DFT results

1. K2OsCl4Br2 in No. 44, at 2 GPa: PBEsol density of states within about 0.2 eV of the Fermi energy 0.487 states/eV per atom, spin polarization near EF -91.09 %, largest local magnetic moment (spin contribution) 1.384 μ_B
2. CoTe2, sheet, -1% biaxial strain in its plane: revPBE density of states within about 0.2 eV of the Fermi energy 0.624 states/eV per atom
3. PbWS3Se in No. 156, using the SnWS3Se cell parameters: rev-vdW-DF2 density of states within about 0.2 eV of the Fermi energy 0.662 states/eV per atom
4. Ag2In in No. 8, -2.4% (001) biaxial strain: LAK density of states within about 0.2 eV of the Fermi energy 0.265 states/eV per atom